First-principles data

At the HSE level, W replacing Hf adjacent to Sr replacing Hf in monoclinic hafnium(IV) oxide (charge -2, spin 1, about C1 symmetry, nucleus: Hf with 7 O at 2.04 to 2.24 Å, 3.53 Å from the atom with the most spin) (remark: hardly checked against measurements for such a metal; the isotropic part lacks core polarization) shows an isotropic ¹⁷⁷Hf hyperfine coupling a of 4.36 MHz and an axial ¹⁷⁷Hf hyperfine coupling b (A∥ = a + 2b) of 0.21 MHz.
According to r2SCAN on HSE06 geometries, La replacing Zr adjacent to C replacing O in ordered Hf0.5Zr0.5O2 (Pc, No. 7) (polar orthorhombic phase, Hf and Zr in alternate (001) planes, charge 0, spin 1/2, on the O site with 1 Hf and 2 Zr at a mean 2.11 Å, about C1 symmetry, nucleus: Hf with 6 O at 1.99 to 2.28 Å and 1 C at 2.16 Å, 2.16 Å from the atom with the most spin) (remark: the isotropic part lacks core polarization) has an isotropic ¹⁷⁷Hf hyperfine coupling a of -16.9 MHz and an axial ¹⁷⁷Hf hyperfine coupling b (A∥ = a + 2b) of 0.54 MHz.